DFT results

Within DFT (r2SCAN), a thin (100)-oriented layer of ZnCuMg$_4$ (t ≈ 13 Å, outermost Mg atoms replaced with Cd) is found to have a vacuum work function of 4.03 eV.
Within DFT (r2SCAN), ordered Zr$_{0.8}$Ti$_{0.2}$Zn(110) surface (space group P4/mmm) (d$_{slab}$ = 4.6 Å) is found to have a vacuum work function of 4.07 eV.
The (11-20) surface of MoSiC2 (space group R3m) (9.3 Å film) was studied in DFT (r2SCAN), where its vacuum work function equals 4.53 eV.
PtMg$_2$(101) surface (space group I4/mcm) (d$_{slab}$ = 18.9 Å) was studied in DFT (PBEsol), where its vacuum work function equals 3.90 eV.
Within DFT (PBEsol), the (001) surface of Au4Cu2Zn3 (space group C2/m) (17.7 Å film) is found to have a vacuum work function of 4.65 eV.
The (110) surface of Mg4Au5Al (space group P4/mmm) (9.2 Å film) was studied in r²SCAN+D3(BJ)-ATM, where its vacuum work function equals 4.25 eV.
Within DFT (PBEsol), the (010) surface of Pd5Te (space group C2/m) (11.9 Å film) is found to have a vacuum work function of 4.63 eV.
Within TASK, a thin (100)-oriented layer of Ir$_2$SrSi$_2$ (about 8 Å thick, orientation given in the ordered crystal's axes, with ruthenium in place of the outermost iridium) is found to have a vacuum work function of 3.17 eV.